First-principles data

r2SCAN predicts that MgGa₂SnN₄ (space group I4̄2m, no. 121) (evaluated at temperature T = 600 K) has a phonon frequency below which 50% of the heat is carried of 81 cm⁻¹ and a phonon frequency below which 90% of the heat is carried of 164 cm⁻¹.

r²SCAN + spin-orbit coupling gives hole transport in Y₂ZrO₅ (space group Pnma, no. 62) a largest ratio of power factor to scattering time at 300 K of 9.9 ×10¹⁰ W/(m K² s), a largest ratio of power factor to scattering time at 600 K of 23 ×10¹⁰ W/(m K² s) and a largest ratio of power factor to scattering time at 900 K of 29 ×10¹⁰ W/(m K² s).

r2SCAN predicts that KV₃O₈ (space group P2₁/m, no. 11) (evaluated at temperature T = 300 K) has a cubic anharmonic force as a percentage of the harmonic force at classical thermal displacements of 15, a four-phonon percentage of the total scattering rate of heat-carrying phonons of 12 and a 100 × κC/(κP + κC) of 23.

r2SCAN gives Nd2Cu2O5 (space group Pbam) (at 300 K) a κL of 2.7 W/(m K), a lattice thermal conductivity without isotope scattering of 2.7 W/(m K), a lattice thermal conductivity at a grain size of 100 nm of 2.3 W/(m K), a lattice component of thermal diffusivity of 0.94 mm²/s, a CV of 2.88 MJ/(m³ K) and an anharmonic phonon linewidth as a percentage of phonon frequency (weighted by heat capacity) of 4.5.

r2SCAN predicts that K₆MgO₄ (space group P6₃mc, no. 186) (evaluated at temperature T = 300 K) has a cubic anharmonic force as a percentage of the harmonic force at classical thermal displacements of 22, a four-phonon percentage of the total scattering rate of heat-carrying phonons of 8 and a 100 × κC/(κP + κC) of 20.

r2SCAN predicts that SrAg₂O₄ (space group I4₁/a, no. 88) (evaluated at temperature T = 300 K) has a phonon frequency below which 50% of the heat is carried of 61 cm⁻¹ and a phonon frequency below which 90% of the heat is carried of 117 cm⁻¹.

r2SCAN predicts that Ag6CrF12 (space group R-3) has a vibrational contribution to the free energy at 50 K of 36 meV per atom, a vibrational contribution to the free energy at 100 K of 32 meV per atom, a vibrational contribution to the free energy at 200 K of 12 meV per atom, a vibrational contribution to the free energy at 298 K of -18 meV per atom, a vibrational contribution to the free energy at 600 K of -151 meV per atom and a vibrational contribution to the free energy at 1000 K of -386 meV per atom.

r²SCAN+rVV10 gives Cu₂HgSiTe₃S (space group Cm, no. 8) a dNN(Si–S) of 2.16 Å, a dNN(Cu–S) of 2.27 Å, a dNN(Si–Te) of 2.54 Å and a dNN(Hg–S) of 2.75 Å.